{"formula": "silicon", "case": "substitutional Pt dopant, charge +1, spin 1/2, about C3v symmetry, nucleus: Si with 4 Si at 2.35 to 2.37 Å, 7.79 Å from the atom with the most spin, mean of 3 alike", "xc": "PBEsol on HSE06 geometries", "net spin on the atom (in its Voronoi cell) [electrons]": 0.016}